Calculated properties

When a free-standing (101) film of 3 cation layers cut from tetragonal (P42/nmc) Hf0.5Zr0.5O2 (indexed on a 3.6 × 3.6 × 5.2 Å cell, Hf and Zr in alternate planes, with 4 × (O replaced by 2 F) on each face per 45 Å² cell) is calculated with r2SCAN+rVV10 (remark: not checked against measurements; the film left that phase as it relaxed, and what it became depends on the search; the phase may yet survive in DFT), the mean bond length of F bound to 1 cation (at the face with the lower vacuum level) is 1.89 Å, the mean Bader charge of F bound to 1 cation (at the face with the lower vacuum level) is -0.66 e, the average metal–fluorine bond distance for F bonded to 2 cations on the side with the lower vacuum level is 2.14 Å, the average Bader charge of F bonded to 2 cations at the surface with the lower vacuum level is -0.74 e, the average metal–fluorine bond distance for F bonded to 3 cations on the side with the lower vacuum level is 2.21 Å and the average Bader charge of F bonded to 3 cations at the surface with the lower vacuum level is -0.77 e.

When a free-standing (100) film of 6 cation layers cut from antipolar orthorhombic (Pbca) ZrO2 (indexed on a 10.1 × 5.3 × 5.1 Å cell, with 1 × (O replaced by 2 F) on each face per 27 Å² cell) is calculated with r2SCAN+rVV10 (remark: not checked against measurements), the mean bond distance for surface fluorine with 1 nearest-neighbour cation is 1.92 Å, the average net Bader charge of F with 1 cation neighbor at the surface is -0.69 e, the average bond length of 2-fold coordinated surface F is 2.12 Å, the mean Bader charge of 2-coordinate fluorine at the surface is -0.75 e, the average bond length of 2-fold coordinated surface O is 1.97 Å and the mean Bader charge of 2-coordinate oxygen at the surface is -1.20 e.